Computed values

With r²SCAN+rVV10, we obtain for MoSSe bilayer on the AbA BcB-to-AbA CaC sliding path, upper layer S-Mo-Se and lower layer Se-Mo-S (bottom to top) (at +4% biaxial strain, sites lettered from the bottom, anions in capitals) (remark: this method missed its lab check) a width of a shear domain wall in the Frenkel–Kontorova model of 3.44 nm.